crystal  system  functional  remark  defect transition level above the valence band of Si0.25Ge0.75 for charge 0 → -1, without lattice relaxation after the transition [eV]  reorganization energy in the final charge state, q = 0 → -1 [eV]  1D configuration coordinate offset ΔQ, charge states 0/-1 [amu^½ Å]
interstitial H near the interface of SiO2 on relaxed Si0.25Ge0.75(001)  0.4 Å into the Si0.25Ge0.75 from interface 1, 2 Si neighbours at charge +1, 1 Si at charge -1  hybrid DFT (HSE06)  one site in one model; a metastable level; its rebonding leaves an atom further out short of a bond; this method missed its lab check; includes rebonding  1.01  0.75  8.2